Simulation summary

According to r2SCAN ΔSCF on r2SCAN+rVV10 geometries, a surface O atom (bonded to Zn, and to Sn of the adsorbate; 0.7 Å above the adsorbate-free surface's top heavy atom) beside the adsorbed product of the step O-SnMe(NMe2)2* + H2O → O-SnMe(NMe2)(OH)* + HNMe2 (earlier: SnMe(NMe2)3 binds at O-H and loses NMe2 as HNMe2) on hydroxylated wurtzite ZnO(0001), with 5.6 bridging OH per nm² (coverage 0.92 per nm²) (remark: its lab check passed, but had no case like this; the slab has an unscreened polarization field; the product may have lower forms) has a relaxation contribution to the O 1s chemical shift with respect to the substrate peak of 0.05 eV.